Calculated properties

Compound & Case & Method & Remark & Theoretical cell bandgap at the Γ point after the reaction [eV] \\
\hline
amorphous TeO2 & reaction Te-O + HF → Te-F + H-O of one molecule with one Te-O bond, at one 2.22 Å bond picked for a low transition state, with the attacked Te bonded to 4 O, and the leaving O to 2 Te at an angle of 132° to the bond & PBE0-D3(BJ) on r2SCAN+rVV10 geometries & a learned potential made the glass; the molecule splits at another bond first & 4.64 \\